Calculated properties

PET-OMAD-S+D3(BJ) (machine-learned potential) gives MgSc$_{2}$Si$_{2}$ (space group P4mm) a lowest optical phonon at the zone centre (negative if imaginary) of -76.00 cm⁻¹.
GGA-PBE predicts that RuPdGe$_{2}$ (space group P2$_{1}$) (+2.4% biaxial strain in the (001) plane, other dimensions held) has a computed band gap of 0.00 eV.
MACE-MPA-0 (machine-learned potential) predicts that RuPdNi$_{2}$Ge$_{4}$ (space group Pm) has a shear modulus (Hill average) of 48.48 GPa, a Young's modulus (Hill average) of 129.1 GPa, a Poisson's ratio (Hill average) of 0.331, a longitudinal speed of sound in a polycrystal of 4.728 km/s, a transverse speed of sound in a polycrystal of 2.375 km/s and an elastic Debye temperature of 322.5 K.
MACE-MPA-0 (machine-learned potential) predicts that LuV (space group R$\bar{3}$m) (remark: not the ground state) has an energy of formation of 0.60 eV/atom.
LAK predicts that SnGeSi$_{4}$ (space group P3m1) has a hole mass (harmonic mean over directions) of 0.190 m_e.
MACE-MPA-0 (machine-learned potential) gives wurtzite GaSb (space group P63mc) (at 0.5 GPa) a volume of 29.4 Å³/atom.
PET-OMat-S (machine-learned potential) gives AgCu$_{2}$Sn (space group P$\bar{6}$m2) an elastic constant C44 of 34.17 GPa and a Poisson's ratio (Hill average) of 0.425.
r²SCAN predicts that MgGeN$_{2}$ (space group P3m1) (+3% uniaxial strain along [0001]) (remark: without LO-TO splitting) has a top optical phonon of 818 cm-1.
GGA-PBE predicts that PdAg$_{3}$ (space group I4/mmm) (-1.5% uniaxial strain along [001]) (remark: without LO-TO splitting) has a top optical phonon of 176 cm-1.
LDA gives Al7P2As5 (space group R3m) (+1% biaxial strain in the (0001) plane, other dimensions held) (remark: doubtful) a mean electron mass of 0.37 m_e.
GGA-PBE predicts that NbZr3O8 (space group I4/mmm) (at 6 GPa) has a computed band gap of 0.00 eV.
r²SCAN gives PbAl$_{2}$ZrO$_{6}$ (space group I$\bar{4}$2m) (at 10 GPa) a change in volume of -4.368 %.